When Al3AgAs2Te2 [P-4m2] is calculated with HISS, the direction-averaged hole mass mh (harmonic mean) is 0.652 mₑ.
When Fe2Sb2SeS [P-1] is calculated with PBEsol (remark: doubtful), the direction-averaged hole mass mh (harmonic mean) is 1.901 mₑ.
When CuI (copper iodide) [P-3m1] is calculated with LDA, the direction-averaged hole mass mh (harmonic mean) is 0.683 mₑ. In the lab, CuI (F-43m) shows a hole mass of 1.4 m_e (from emission band temperature shift, exciton-electron collision emission).
When a freestanding sheet of MgI2 (magnesium iodide) [P3m1] (2-layer stack) is calculated with optB86b-vdW, the direction-averaged hole mass mh (harmonic mean) is 0.679 mₑ.
We ran r2SCAN+D3(BJ)+SOC on a freestanding sheet of Bi2Sb2S3Te3 [Pm] (1-layer) and found that its direction-averaged hole mass mh (harmonic mean) is 0.425 mₑ.
When K3CdH5 (potassium cadmium hydride) [I4/mcm] is calculated with PBEsol, the direction-averaged hole mass mh (harmonic mean) is 2.036 mₑ, the G_VRH is 12.15 GPa, the Hill-averaged Young's modulus is 29.49 GPa, the C11 is 27.86 GPa, the C12 is 8.25 GPa and the C13 is 12.34 GPa.
When a freestanding sheet of SnPS3 [R-3] (1-layer) is calculated with LDA, the direction-averaged hole mass mh (harmonic mean) is 8.692 mₑ.
When HfSnO4 [I41/amd] is calculated with r²SCAN (remark: doubtful), the direction-averaged hole mass mh (harmonic mean) is 1.640 mₑ.